Simulation summary

A surface Ta atom (bonded to 5 N, and to O of the adsorbate; 0.5 Å below the adsorbate-free surface's top heavy atom; one of 4 alike) beside intact adsorbed Ti(OiPr)4 on TaN(100) (cubic, clean, distorted) (coverage 0.65 × 10¹⁴ cm⁻²) was studied in r²SCAN+rVV10 (remark: the thin slab distorts; the surface is metastable, as it has a lower form), where its shortest bond length Ta-N equals 2.20 Å, its longest bond length Ta-N equals 2.31 Å and its bond length Ta-O (to the adsorbate) equals 2.10 Å.